Computed values

r²SCAN+rVV10 predicts that Sr2Ni2Ge in R-3m has an average Bader volume per Sr atom of 35.8 Å3, an average Bader volume per Ni atom of 19.0 Å3 and an average Bader volume per Ge atom of 21.2 Å3. r²SCAN gives tetragonal Hf3Si in I4/mmm a partial DOS of Hf 5d states at EF per eV and Hf atom of 0.54 and a partial DOS of Si 3p states at EF per eV and Si atom of 0.22.